## trigonal Rb₃HCl₂ (10-10) in P-3m1, trigonal, 11.7 Å film
HSE12 results
calculated band gap: 3.56 eV

## triclinic Sn₂HgBi₂ (001) in P-1, triclinic, 23.0 Å film
HSE12 results
calculated band gap: 0.00 eV

## monoclinic CaLaPdAg in Pm, monoclinic
GGA-PBEsol results
calculated band gap: 0.00 eV

## chalcopyrite AgGaS2 in I-42d, (110) surface, 12.0 Å film
HSE06@PBE results
calculated band gap: 2.75 eV
observed: bulk AgGaS2 (I-42d): band gap = 2.73 eV (direct)

## D0a TiCu₃ (100), 8.5 Å film
HSE06 results
calculated band gap: 0.00 eV

## tetragonal Ta₄Ru₅Zn in P4/mmm, tetragonal
GGA-PBEsol results
calculated band gap: 0.00 eV

## ThFe2Ge2 in I4/mmm, (101) surface, 3.8 Å film
HSE06 results
calculated band gap: 0.00 eV

## monoclinic ordered Hf₀.₅Ti₀.₅S₂ (100) in P2₁, monoclinic, 11.6 Å film
BLYP results
calculated band gap: 0.60 eV

## cubic Rb₂ZrBr₆ (111) in Fm-3m, cubic, 6.1 Å film
GW (G0W0@r2SCAN) results
calculated band gap: 6.21 eV

## orthorhombic cadmium stannate (010), 9.9 Å film
HSE06 results
calculated band gap: 2.13 eV

## tetragonal IrPd₃Zn₄ in P4/mmm, tetragonal
r²SCAN results
calculated band gap: 0.00 eV

## triclinic Au₆Cu₃Ga₂ (100) in P-1, triclinic, 4.6 Å film
HSE06 results
calculated band gap: 0.00 eV

## YH2Cl in P6/mmm, (11-20) surface, 3.8 Å film
HSE06 results
calculated band gap: 4.04 eV

## Pt4Ni5 in I4/mmm
PBEsol+DMFT results
calculated band gap: 0.00 eV

## monoclinic Zr₅Se₅O₃ in Cm, monoclinic
r²SCAN results
calculated band gap: 0.00 eV

## monoclinic MoSi₂O₆ (001) in C2/c, monoclinic, 4.9 Å film
GGA-PBEsol results
calculated band gap: 0.20 eV

## tetragonal PbTe₃ (100) in P4/nmm, tetragonal, 11.2 Å film
HSE06 results
calculated band gap: 0.00 eV

## tetragonal Ag₅Cu₃ (100) in I4mm, tetragonal, 5.9 Å film
HSE06 results
calculated band gap: 0.00 eV

## Cs2SnF6 in P-3m1
GGA-PBEsol results
calculated band gap: 5.55 eV

## tetragonal LiTlSe₂ in I-42d, tetragonal
sX-LDA results
calculated band gap: 1.38 eV

## hexagonal potassium hexafluorouranate(IV) in P-62m, hexagonal, (10-10) surface, 22.7 Å film
HISS results
calculated band gap: 5.16 eV

## orthorhombic BaSrCdAs₂ (110) in Cmc2₁, orthorhombic, 8.7 Å film
HSE06 results
calculated band gap: 1.25 eV

## W3MoN4 in Pmn21, (010) surface, 11.4 Å film
HISS results
calculated band gap: 0.00 eV

## hexagonal HfCu₂Al (10-10) in P6₃/mmc, hexagonal, 10.8 Å film
HSE06 results
calculated band gap: 0.00 eV

## monoclinic Li₃Cu₂O₄ in C2/m, monoclinic
AM05 results
calculated band gap: 0.00 eV

## monoclinic Ca₈Ga₂Si in C2/m, monoclinic
BEEF-vdW results
calculated band gap: 0.00 eV

## KNa2P in Pmmn
HSE12 results
calculated band gap: 1.08 eV

## BaOsF6 in R-3m
GW (G0W0@r2SCAN) results
calculated band gap: 3.52 eV

## monoclinic ordered Sr₀.₅Ca₀.₅I₂ in P2/m, monoclinic, ultrathin sheet, 1 layer
HISS+SOC results
calculated band gap: 5.15 eV

## monoclinic RbBeI₃ (001) in C2/m, monoclinic, 18.0 Å film
GGA-PBEsol results
calculated band gap: 3.96 eV

## orthorhombic SrLaPd₂As₂ in Imm2, orthorhombic
HSE06 results
calculated band gap: 0.00 eV

## hexagonal Sr₂Zn₆Ga₃ (10-10) in P-62m, hexagonal, 13.3 Å film
HSE06 results
calculated band gap: 0.00 eV